Computed values

rhombohedral AlS (space group R3m), P interstitial; r²SCAN+rVV10, against HSE06's band edges; defect donor level below the conduction band edge: 0.94 eV; acceptor level above the VBM: 1.39 eV; deepest defect level measured from the nearest band edge: 0.94 eV
tetragonal Hf₂Be₂Ga (space group P4/mbm); r2SCAN meta-GGA; calculated electronic band gap: 0.00 eV
Nb₂SnC MAX phase (space group P6₃/mmc); r2SCAN meta-GGA; calculated electronic band gap: 0.00 eV [experiment: band gap = 0 eV (a metal, no gap)]
CuAl2-type Mo₂B(103) surface; r2SCAN meta-GGA; surface energy: 3.23 J m-2
orthorhombic Pr₄Rh₃Cu (space group Pmm2); r²SCAN+rVV10; heat of formation: -0.56 eV per atom
tetragonal Hf₅ZrOs₄(100) surface (space group P4/mmm); the study of adsorption in HSE06+D4 (starting from r²SCAN's structures) (remark: on one of two sides that nearly tie); ΔE_ads of H (HSE06-D4): -1.175 eV
tetragonal CuIn₂AsTe₂ (space group I-4m2), temperature: 300; Boltzmann equation in PET-MAD, on a structure that the potential relaxed and DFT didn't; MLIP-BTE average phonon linewidth normalized by frequency at room temperature: 1.29 %; off-diagonal share of the lattice thermal conductivity at room temperature in an MLIP-based BTE calculation: 0.71 %; four-phonon scattering fraction for heat-carrying phonons at room temperature (BTE, MLIP): 18.4 %; Λ50 at room temperature (phonon BTE, MLIP): 151.9 nm
rhombohedral LiTaTeO₆(01-12) surface (space group R3); r²SCAN+rVV10 (remark: may be polar); surface energy: 1.59 J m-2
monoclinic Cu₂InGaTe₂Se₂ (space group C2); the study of doping limits (r²SCAN+rVV10, against HSE06's band edges); n-type Fermi-level limit below EC: 0.372 eV; p-type doping limit above the VBM: -0.30 eV
tetragonal NaCuIn₂Te₄ (space group I-4); r²SCAN+rVV10; bulk modulus: 38 GPa
monoclinic BiBO₃ (space group P2₁/c); HSE06 with spin-orbit coupling where it matters, at 300 K; n-type DOS effective mass md* at the HSE06 level: 6.62 m₀
β-Zn₂V₂O₇ (space group C2/m); GGA-PBEsol; mass density: 4.34 g cm⁻³; decomposition energy (negative if stable): 23 meV/atom
ThGeTe (space group I4/mmm); r²SCAN+rVV10; V/N: 27.2 A^3/atom
antifluorite Mg₂C; the study of doping limits (r²SCAN, against HSE06's band edges); n-type Fermi-level limit below EC: -0.05 eV; p-type doping limit above the VBM: 0.19 eV; larger of the n-type and p-type doping limits: 0.19 eV
tetragonal CaSn₄Te₅ (space group I4/mmm); r2SCAN meta-GGA; electron density-of-states effective mass: 0.73 m₀; m*_DOS,h: 0.22 m₀; average hole effective mass (r2SCAN): 0.07 m₀; closest approach in energy of the next band to the lowest conduction band in the vicinity of the CBM: 0.05 eV; electron effective mass in the lightest direction: 0.14 m₀; maximum directional electron effective mass: 1.14 m₀
triclinic Mg₇RuBe₈Si₁₆P₃₂ (space group P1); r2SCAN meta-GGA; magnetic moment per atom: 0.00 μB/atom
cubic Hf₃V₃N(110) surface (space group Fd-3m); r²SCAN+rVV10; surface energy: 2.42 J m-2
monoclinic InF₃ (space group C2/m); r2SCAN meta-GGA; mass density: 4.64 g cm⁻³; decomposition energy (negative if stable): 96 meV/atom; atomisation energy per atom: 3.97 eV per atom [experiment: InF3 (R-3c): cohesive energy = 4.31 eV per atom (heats of formation); InF3 (hexagonal, R-3c): density = 4.39 g/cm³ (298 K)]
L11 NiCu(01-12) surface, slab: large; r2SCAN meta-GGA; r2SCAN-calculated hydrogen adsorption energy ΔE_H: -0.66 eV
monoclinic KNbSBr₄ (space group C2); HSE06+D3; heat of formation: -1.21 eV per atom
orthorhombic KGe₃As₃ (space group Pnma); r2SCAN meta-GGA; heat of formation: -0.26 eV per atom
hexagonal Ta₂Ni₃Ge(11-20) surface (space group P6₃/mmc); r2SCAN meta-GGA; E_vac − EF: 4.59 eV
PdV2O6 (space group C2/c), (11-1) surface; r²SCAN+U+rVV10 (remark: perhaps lowered by a distortion); surface energy: 0.67 J m-2
monoclinic RhSbAs(11-1) surface (space group P2₁/c); r2SCAN meta-GGA; surface energy: 1.28 J m-2
tetragonal CeB₄ (space group P4/mbm); GGA-PBEsol; bulk modulus: 191 GPa
trigonal Sb₄As₂Se₃(0001) surface (space group P-3m1); r²SCAN+rVV10; valence band maximum below the vacuum level: 5.26 eV
Hf2TaSi2 (space group P4/mbm), (111) surface; r2SCAN meta-GGA; E_vac − EF: 4.25 eV
hexagonal ZnHf₄N₃(10-10) surface (space group P6₃/mmc); r2SCAN meta-GGA; surface energy: 1.95 J m-2
rhombohedral La₄Ir₂I (space group R-3m); r²SCAN+rVV10; heat of formation: -0.95 eV per atom
tetragonal AgCd₂InSe₄(102) surface (space group I-42m); r2SCAN meta-GGA; surface energy: 0.38 J m-2
orthorhombic Sr₅Sn₂P₆ (space group Pbam); HSE06 hybrid DFT; heat of formation: -0.96 eV per atom
trigonal Ag₁₈In₈GaAl₉O₃₆ (space group P-3m1); r²SCANh; calculated Eg (with SOC): 1.97 eV; mass density: 6.87 g cm⁻³; decomposition energy (negative if stable): 89 meV/atom